Calculated properties

PBEsol gives SnGeSi2O8 (Cmm2) a theoretical smallest direct gap of 2.393 eV.